Simulation summary

CpH adsorbed on bare Rh(111) (non-dissociative adsorption, θ = 1.01 nm⁻²) was studied in r2SCAN+rVV10, where its deformation energy of the surface equals 0.20 eV, its deformation energy of the adsorbate equals 1.77 eV, its interaction energy of the deformed adsorbate and surface equals -4.61 eV and its nonlocal dispersion term of the adsorption energy equals -0.60 eV.
Within rev-vdW-DF2, the reaction CH3CHNCH3* → CH3CNCH3* + H* on Al/Ni-terminated NiAl(110) (remark: not checked against measurements) is found to have a reaction energy (each species adsorbed separately) of -0.14 eV.
Within HSE06 ΔSCF on r2SCAN+rVV10 geometries, a Si atom (bonded to 4 F) of intact adsorbed SiF4 on clean AlN(10-10) (adsorption density 1.08 nm⁻²) (remark: its lab check passed, but had no case like this; at best metastable, as a reacted form is lower; less sure, as electrons probably drifted into a level that the hole pulls down) is found to have a core-level Si 2p3/2 binding energy (from the vacuum level of the adsorbate-free surface, calibrated to one measured line) of 111.86 eV.
GaZnLa [P63/mmc, hexagonal] (r2SCAN lattice parameters and atomic positions) was studied in r2SCAN + spin-orbit coupling + Boltzmann transport with a constant relaxation time (remark: the same calculation in r2SCAN missed its lab check on Hall coefficients for a constant mean free path; the mean Hall coefficient's sign depends on the scattering that is assumed), where its ordinary weak-field Hall coefficient at 295 K (negative if electron-like) (field along a) equals 1.72 ×10⁻¹⁰ m³/C, its ordinary weak-field Hall coefficient at 295 K (negative if electron-like) (field along c) equals 9.74 ×10⁻¹⁰ m³/C and its ordinary weak-field Hall coefficient at 295 K (negative if electron-like) (averaged over directions) equals 4.39 ×10⁻¹⁰ m³/C.
the ionizing collision of an electron with a free HfH3Cl molecule producing HfH3 + Cl⁺ + 2e was studied in CCSD(T)//ωB97X-D3(BJ) (remark: not checked against measurements), where its thermochemical threshold energy at 0 K equals 18.50 eV.
Within optB86b-vdW on r2SCAN geometries, Cu migration by the vacancy mechanism in V2N [P-31m] (on V's site, paired with a vacancy of V, rich limits set by the pure elements or spontaneous vacancies, ignoring other compounds) (remark: the same calculation in r2SCAN missed its lab check; diffusion in real samples may be far faster) is found to have an activation energy of diffusion with equilibrium vacancies (V-rich) of 5.27 eV and an activation energy of diffusion with equilibrium vacancies (N-rich) of 3.62 eV.
monomeric trimethylaluminum on bare InAs(110) (non-dissociative adsorption, θ = 0.64 nm⁻²) was studied in rev-vdW-DF2//r2SCAN+rVV10 (remark: the same calculation in r2SCAN+rVV10 missed its lab check), where its adsorption energy (against half a free Al2Me6 molecule) equals -0.55 eV.
Within HSE06, an O vacancy with added F near the interface of amorphous Al2O3 on amorphous InGaZnO4 (2.5 Å into the amorphous InGaZnO4 from interface 2) (remark: one site in one model; a nearby site is lower; a lower state of another sort isn't counted; a lower structure may be missing; not checked against measurements) is found to have a passivation reaction energy (negative if exothermic) exchanging atoms with F2 molecules (Fermi level at mid-gap of amorphous InGaZnO4) of -3.18 eV and a passivation reaction energy (negative if exothermic) from HF, releasing 1/2 H2 (Fermi level at mid-gap of amorphous InGaZnO4) of -0.28 eV.
Within B2GP-PLYP-D3(BJ)//ωB97X-D3(BJ), the gas-phase ion-pair formation e⁻ + SiMe2(OSiMe3)2 → (CH3)2SiOSi(CH3)2OSi(CH3)3⁺ + CH3⁻ + e⁻ (parent molecule: octamethyltrisiloxane) (remark: not checked against measurements) is found to have a thermochemical threshold energy at 0 K of 9.53 eV.
gaseous CoI2 (name: cobalt diiodide) was studied in ωB97M-V//ωB97X-D3(BJ), where its change in the anion's energy on relaxing from the neutral's geometry equals -0.06 eV.
A S substitutional on O in sapphire (aluminum(III) oxide) was studied in HSE06 (remark: the host's gap may be too narrow), where its transition level above valence band (+4/+2) equals 1.20 eV, its transition level below conduction band (+4/+2) equals 6.91 eV, its transition level above valence band (+2/0) equals 1.80 eV and its transition level below conduction band (+2/0) equals 6.31 eV.
the gas-phase dissociative electron attachment e⁻ + InMe3(NMe3) → InMe3⁻ + NMe3 was studied in B2GP-PLYP-D3(BJ)//ωB97X-D3(BJ) (remark: not checked against measurements), where its thermochemical threshold energy at 0 K equals 0.69 eV.
atomic fluorine adsorbed on the Si(100)-(2×1) surface with one NH2 and one H per dimer, all NH2 groups on the same side of the dimer row (0.85/nm² coverage) was studied in ωB97M-V//r2SCAN+rVV10 (remark: not checked against measurements; a bond of the surface opens), where its adsorption energy (negative if bound) equals -3.84 eV and its adsorption energy (against half a free F2 molecule) equals -3.02 eV.
ZrO2 with the monoclinic P21/c structure and dual cation substitution by La (6.25%) and V (6.25%) (stress-free, Zr28La2V2O64 SQS supercell, one configuration) was studied in HSE06 (remark: not checked against measurements), where its calculated band gap (counting any defect levels) equals 3.73 eV.
OH/4H-SiC(0001) (one adsorbate on each top Si) after OH → F substitution at 1.0 nm⁻² (cell area 0.98 nm²) was studied in r2SCAN+rVV10 (remark: from a provisional projection; on the hexagonally stacked one of this polytype's two terraces; the starting surface has a lower form), where its mean ICOHP of the intact back bonds to C before the modification (surface Si bonded to 1 F of the added atoms) equals -7.24 eV and its mean ICOHP of the intact back bonds to C after the modification (surface Si bonded to 1 F of the added atoms) equals -7.42 eV.
Within r2SCAN-D4//ωB97X-D3(BJ), gaseous Ge(OH)(dmamp) (name: (1-dimethylamino-2-methyl-2-propoxo)(hydroxo)germanium) (remark: not checked against measurements; the ion is at best metastable; a dipole-bound anion wouldn't show in this basis) is found to have an adiabatic electron affinity (the anion is rearranged) of -0.20 eV.
the gas-phase reaction TeMeI → TeMe + I was studied in a collision-limit estimate on r2SCAN-D4//PBE0-D3(BJ) (remark: not checked against measurements; spin-orbit coupling is treated only roughly), where its log10 of an upper bound on the high-pressure rate constant in s⁻¹ (200 °C) equals -2.5, its log10 of an upper bound on the high-pressure rate constant in s⁻¹ (300 °C) equals 0.6 and its log10 of an upper bound on the high-pressure rate constant in s⁻¹ (400 °C) equals 2.8.
one Ag atom on free-standing single-layer 1H-MoS2 with 2 S vacancies at nearest separation across the two faces, at +4% (tensile) biaxial strain was studied in HSE06+rVV10 on r2SCAN+rVV10 geometries (remark: the same calculation in r2SCAN+rVV10 missed its lab check), where its binding energy (at its deepest site, against the free atom, positive if bound) equals 3.17 eV, its energy relative to the free atom (at the transition state for passing through) equals -1.78 eV, its energy relative to an adatom on the pristine sheet (at its deepest site) equals -1.98 eV and its energy relative to an adatom on the pristine sheet (at the transition state for passing through) equals -0.59 eV.
Within ωB97X-D3(BJ), gaseous BeI2 (name: beryllium diiodide) is found to have a harmonic wavenumber (mode 1 of 4 in ascending order) of 172 cm-1, a harmonic wavenumber (mode 2 of 4 in ascending order) of 176 cm-1, a harmonic wavenumber (mode 3 of 4 in ascending order) of 181 cm-1 and a harmonic wavenumber (mode 4 of 4 in ascending order) of 905 cm-1.
a single Cu adatom on the Mo_0.75W_0.25 top layer of Mo(110) was studied in transition-state theory on PBEsol with r2SCAN+rVV10's prefactor (remark: not checked against measurements; the added element's arrangement is assumed), where its rate per path of hopping in the easiest direction (25 °C) equals 2.6e+06 s⁻¹, its rate per path of hopping in the easiest direction (100 °C) equals 3.6e+07 s⁻¹, its rate per path of hopping in the easiest direction (250 °C) equals 7.2e+08 s⁻¹ and its rate per path of hopping in the easiest direction (400 °C) equals 3.8e+09 s⁻¹.
Within r2SCAN, a Ga atom (neighbours O at 1.82, 1.82, 1.84 and 1.96 Å; nearest metal Zn at 2.95 Å; 2.44 Å from the defect) at interstitial H (charge +1; as a hydroxyl; nearest metals Ga at 2.4 Å, In at 2.7 Å, In at 2.7 Å, Ga at 2.9 Å and Ga at 3.1 Å) in amorphous oxide with a metal composition of In:Ga:Zn = 4:1:1 (remark: such values missed their lab check; a learned potential made the glass) is found to have a quadrupole coupling C_Q of ⁷¹Ga of 23.6 MHz and a field-gradient asymmetry η of 0.40.
Bi on Ti's site in anatase TiO2 [I41/amd] was studied in r2SCAN with HSE06 band edges (remark: spin-orbit coupling matters here, and is left out; the host's gap is unsure; this method missed its lab check), where its transition level above valence band (+1/-1) equals 2.45 eV and its transition level below conduction band (+1/-1) equals 1.18 eV.
Within PBEsol, a W substitutional on Ni in fluorite-type nickel disilicide (remark: not checked against measurements) is found to have an isotropic principal value of the elastic dipole (positive if it expands the crystal) of 7.9 eV.
gaseous TaF4(NHMe) (name: tetrafluoro(methylamido)tantalum) was studied in ωB97X-D3(BJ), where its shortest Ta-F distance (center to ligand) equals 1.874 Å, its longest Ta-F distance (center to ligand) equals 1.886 Å, its Ta-N distance equals 1.943 Å, its smallest F-Ta-F angle equals 91 degrees, its largest F-Ta-F angle equals 176 degrees and its smallest F-Ta-N angle equals 88 degrees.